DFT results

| crystal | symmetry | system | method | remark | result |
|---|---|---|---|---|---|
| orthorhombic LiMgN | - | - | r²SCAN+rVV10 | - | modulus of elasticity in shear 87 GPa; modulus of elasticity in tension 205 GPa |
| Pb2TeO5 | C2/c, No. 15 | neutral Pb-site vacancy, Pb-rich conditions | r²SCAN | - | defect formation energy 5.05 eV |
| BiCoO(AsO4) | P-1 | - | r²SCANh | - | average volume per atom 13.2 Å^3/atom |
| TaSi | Cmcm, No. 63 | spin polarisation off | r²SCAN | - | ρ_calc 11.49 g/cm³; atomisation energy per atom 6.71 eV/atom; density of states at the Fermi level 0.475 per eV per atom |
| La5AgTe4 | Immm, No. 71 | - | r²SCAN+rVV10 | - | modulus of elasticity in shear 25 GPa; modulus of elasticity in tension 67 GPa |
| Hf4GaN2 | Cmcm, No. 63 | (001) face | r²SCAN | - | surface formation energy 2.13 J/m² |
| ZrGe | Pnma, No. 62 | (210) face | r²SCAN | - | adsorption energy of the undissociated H2O molecule with the r²SCAN meta-GGA -0.91 eV |
| Sr18Co12O35 | P1, No. 1 | - | r²SCAN | the magnetic order is undecided | magnetic moment 0.00 μB per atom |
| BaGa(BO3)F2 | P6_3/m, No. 176 | (10-12) face | r²SCAN+rVV10 | - | surface formation energy 0.99 J/m² |
| SrAcRh | Pnma, No. 62 | (101) face | r²SCAN | - | surface formation energy 0.48 J/m² |
| ZrMn2 | P6_3/mmc, No. 194 | - | r²SCAN | - | ρ_calc 6.69 g/cm³; E_compound − E_competing phases -69 meV/atom; atomisation energy per atom 4.21 eV/atom; density of states at the Fermi level 0.49 per eV per atom |
| TiNi6Ge | Fm-3m, No. 225 | (331) face, spin polarisation off | r²SCAN | - | surface formation energy 2.39 J/m² |
| CeZnSbO | P4/nmm | - | r²SCAN+rVV10 | - | E_form -1.88 eV/atom |
| Ba6Mg23 | Fm-3m, No. 225 | - | r²SCAN | the magnetic order is undecided | largest site-resolved magnetic moment 0.03 μB; μ_0M 0.01 T; absolute DOS spin polarization at E_F 1 % |
| PdCu5Ga2 | P-4m2 | - | r²SCAN | - | average volume per atom 12.6 Å^3/atom |
| Sn4SbSe7 | Cm | (100) surface | RPBE | - | surface formation energy 0.02 J/m² |